Calculations on Y,V co-doped antipolar orthorhombic Pbca Hf0.5Zr0.5O2 with 9.38% Y and 9.38% V on the cation sites (stress-free, one quasi-random Hf13Zr13Y3V3O64 cell) with DFT (PBEsol) (remark: not checked against measurements; the polar phase is strongly distorted) yield an energy difference from the polar Pca2_1 phase, E − E(Pca2_1) of 15.3 meV per formula unit. Calculations on tetragonal (P42/nmc) Hf0.5Zr0.5O2 with Y on 3.12% of the cation sites and P on 3.12% of the cation sites (stress-free, one quasi-random Hf15Zr15YPO64 cell) with DFT (PBEsol) (remark: the same calculation in r2SCAN+rVV10 missed its lab check) yield an energy difference from the polar Pca2_1 phase, E − E(Pca2_1) of -24.1 meV per formula unit. Calculations on Tm:Hf0.5Zr0.5O2 in the antipolar Pbca phase, 18.8 cation% Tm, with compensating V_O on 4.69% of O sites (stress-free, one quasi-random Hf13Zr13Tm6O61 cell) with r²SCAN+rVV10 (remark: not checked against measurements; the polar phase is strongly distorted; a more distorted form of the stress-free antipolar phase is lower) yield an energy difference from the polar Pca2_1 phase, E − E(Pca2_1) of -3.0 meV per formula unit. Calculations on monoclinic (P21/c) HfO2 with Al on 6.25% of cation sites and H on 3.12% of anion sites (stress-free, one quasi-random Hf30Al2O62H2 cell) with DFT (PBEsol) (remark: not checked against measurements) yield an energy difference from the polar Pca2_1 phase, E − E(Pca2_1) of -48.6 meV per formula unit. Calculations on t-phase Hf0.5Zr0.5O2 (P42/nmc) doped with 6.25% Al (cation-site basis) and 3.12% Cl (anion-site basis) (stress-free, one quasi-random Hf15Zr15Al2O62Cl2 cell) with DFT (r2SCAN) (remark: the same calculation in r2SCAN+rVV10 missed its lab check) yield an energy difference from the polar Pca2_1 phase, E − E(Pca2_1) of 28.5 meV per formula unit. With DFT-LDA, we obtain for Ca/Nb co-doped orthorhombic Pbcn HfO2 with 3.12% Ca and 6.25% Nb on the cation sites (stress-free, one quasi-random Hf29Nb2CaO64 cell) (remark: not checked against measurements) an energy difference from the polar Pca2_1 phase, E − E(Pca2_1) of 121.1 meV per formula unit. Calculations on non-polar orthorhombic (Pbcn) HfO2 with Sc on 3.12% of the cation sites and H on 1.56% of the anion sites (stress-free, one quasi-random Hf31ScO63H cell) with DFT (r2SCAN) (remark: not checked against measurements) yield an energy difference from the polar Pca2_1 phase, E − E(Pca2_1) of 28.5 meV per formula unit. Calculations on Hf0.75Zr0.25O2 in the tetragonal P42/nmc structure with Sc replacing 6.25% of the cations, charge-balanced by vacancies on 1.56% of the O sites (stress-free, one quasi-random Hf23Zr7Sc2O63 cell) with DFT (r2SCAN) (remark: the same calculation in r2SCAN+rVV10 missed its lab check) yield an energy difference from the polar Pca2_1 phase, E − E(Pca2_1) of 49.7 meV per formula unit. With HSE06 on r²SCAN+rVV10 geometries, we obtain for Mg,Ta co-doped antipolar orthorhombic Pbca HfO2 with 6.25% Mg and 12.5% Ta on the cation sites (stress-free, one quasi-random Hf26Ta4Mg2O64 cell) (remark: not checked against measurements) an energy difference from the polar Pca2_1 phase, E − E(Pca2_1) of -5.9 meV per formula unit. With DFT (r2SCAN), we obtain for monoclinic (P21/c) Hf0.5Zr0.5O2 with Y on 12.5% of cation sites and F on 6.25% of anion sites (stress-free, one quasi-random Hf14Zr14Y4O60F4 cell) (remark: not checked against measurements) an energy difference from the polar Pca2_1 phase, E − E(Pca2_1) of -45.5 meV per formula unit. With HSE06 on r²SCAN+rVV10 geometries, we obtain for Gd:Hf0.75Zr0.25O2 in the antipolar Pbca phase, 6.25 cation% Gd, with compensating V_O on 1.56% of O sites (stress-free, one quasi-random Hf23Zr7Gd2O63 cell) (remark: not checked against measurements) an energy difference from the polar Pca2_1 phase, E − E(Pca2_1) of -8.9 meV per formula unit. With DFT (r2SCAN), we obtain for Hf0.25Zr0.75O2 with the monoclinic P21/c structure, Gd acceptors on 12.5% of the cation sublattice, O-site vacancies (3.12%) providing charge compensation (stress-free, one quasi-random Zr21Hf7Gd4O62 cell) (remark: not checked against measurements; the polar phase is strongly distorted; a more distorted form of the stress-free polar phase is lower) an energy difference from the polar Pca2_1 phase, E − E(Pca2_1) of -47.9 meV per formula unit.